First-principles data

r2SCAN meta-GGA run on (101̄1)-oriented Al₂CuYb surface (R3̄m, #166) (remark: on the YbAl side of (10−11), next to Al and Yb) finished: energy of CH4's fragments side by side in r2SCAN = -0.24 eV
r²SCAN+rVV10 run on Ge₂Ni₆Sc₃ (Im3̄m, #229) finished: formation energy = -0.61 eV/atom
r²SCAN+rVV10 run on (0001)-oriented CF₂Ho₂ surface (P3̄m1, #164) finished: surface energy = 0.57 J/m2
r2SCAN meta-GGA run on Ni₃Si₂ (Cmcm, #63), interstitial Sc atom (Scᵢ) (remark: with the framework broken) finished: binding energy of one added Sc atom = -0.11 eV
r2SCAN meta-GGA run on SrHf4N5 (I4/m) finished: formation energy = -1.63 eV/atom
r²SCAN+rVV10 run on (010)-oriented AgCs₃Sn₄ surface (Pmmn, #59) finished: surface energy = 0.27 J/m2
r2SCAN meta-GGA run on NSY₂ (R3̄m, #166), neutral vacancy on the N sublattice (V_N) finished: change of the net moment by a vacancy = 0.00 μB
r2SCAN meta-GGA run on NASICON-type As₃NaO₁₂Ti₂ finished: volume = 14.0 Å³/atom
RPBE run on Pt2Al (Pnma) (remark: −1.57 eV on another face) finished: adsorption energy of CO by RPBE = -1.26 eV
r2SCAN meta-GGA run on CaTiSiO5 (C2/c) finished: shear modulus = 75 GPa, Young's modulus = 191 GPa
DD-RSH-CAM with spin-orbit coupling run on Ba2WO3F4 (Cc) finished: theoretical excess of the least direct gap over the band gap by DD-RSH-CAM = 0.00 eV
r²SCAN+rVV10 run on Pb₃S₄Sr (P4/mmm, #123) finished: bulk modulus = 59 GPa
r2SCAN meta-GGA run on L12 MnPt₃ (Pm3̄m, #221), neutral vacancy on the Pt sublattice (V_Pt), in the platinum-rich limit finished: formation energy = 1.83 eV
DFT (PBEsol) run on C₅Ti₅V (C2/m, #12) finished: density = 5.04 g/cm³, energy above competing phases = 66 meV/atom, states at Fermi level = 0.38 per eV per atom
r2SCAN meta-GGA run on Ni₂Rh₃ (C2/m, #12) finished: net magnetic moment = 0.00 μB/atom
HSE06 hybrid DFT run on K2HfO3 (P63/mcm) finished: theoretical least direct gap = 5.77 eV
r2SCAN meta-GGA run on PTb₄Te₃ (Cmmm, #65) finished: shear modulus = 40 GPa, Young's modulus = 101 GPa
r²SCANh run on Ag₂BeSnTe₄ (I4̄2m, #121) finished: theoretical band gap = 0.39 eV
r2SCAN meta-GGA run on Ba3Pd2Bi3 (Cmcm), (010) surface (remark: on (010), C next to Ba, O to Ba and Bi) finished: barrier to splitting adsorbed CO2 in r2SCAN = 1.96 eV, barrier to splitting gaseous CO2 in r2SCAN = 0.594 eV, energy of CO2's fragments side by side in r2SCAN = -0.23 eV, transition-state energy for splitting CO2 in r2SCAN = 0.59 eV
r²SCANh run on As₁₂Ge₇Mg₈P₄Pb (P1, #1) finished: formation energy = -0.36 eV/atom
r2SCAN meta-GGA run on Ta2ZnC (P63/mmc) finished: volume = 14.2 Å³/atom
r2SCAN meta-GGA run on Ba₁₂MnO₂₈Ru₃ (P1, #1) (remark: the magnetic order is undecided) finished: net magnetic moment = 0.07 μB/atom
r²SCAN+U run on BaNi₄O₈ (P1̄, #2) finished: net magnetic moment = 0.00 μB/atom
DFT-LDA run on Ca₄Cu₃Pd (Pmm2, #25) finished: bulk modulus = 50 GPa